Simulation summary

Formula  Symmetry  System  Method  Mean isomer shift against a source of ¹⁸⁹Ir [mm/s]
Ca2Os3B5  C2  189Os Mössbauer spectrum  DFT (r2SCAN)  -0.52
Os₃H₂C₈O₈S₂  C2/c, monoclinic  189Os Mössbauer parameters  r2SCAN+rVV10  -0.09